First-principles data

Compound & System & Method & Remark & Result \\
\hline
Si(100)-(2×1), with one H on each dimer atom & etch step (*Si)2(*SiH)SiH + HF(g) → (*Si)(*SiH)SiHF + *SiH (HF breaking the Si-Si back bond), 1.18 nm² cell & r2SCAN+rVV10 & not checked against measurements & adsorption energy before reaction (negative if bound) -0.23 eV; reaction energy referenced to the separated reactants -0.51 eV \\
geminal-silanol-terminated α-quartz SiO$_{2}$(0001) (9.7 OH nm⁻²) & etch step (*O)SiF3 + PF5(g) → *OPF4 + SiF4(g) (PF5 breaking the last Si-O back bond; once the site has reacted with 1 HF), 1.44 nm² surface cell & HSE06-D3(BJ)//r2SCAN+rVV10 & not checked against measurements & reactant adsorption energy (negative if bound) -0.19 eV; E(separated products) − E(separated reactants) at the best site found 0.19 eV \\